Mn2N [P42/mnm] by r²SCAN → average net Bader charge per Mn atom 0.84 e, average net Bader charge per N atom -1.68 e
Ni5Al [C2/m, No. 12] by r²SCAN → D(EF) 0.84 per eV per atom
TiNb2B2 [P4/mbm, No. 127] by r²SCAN → nearest-neighbour B–B distance 1.83 Å, Nb–B nearest-neighbor distance 2.43 Å, Ti–B nearest-neighbor distance 2.50 Å
AlTi4S8 [R-3m, No. 166] by r²SCAN → net magnetic moment μ 0.00 Bohr magnetons per atom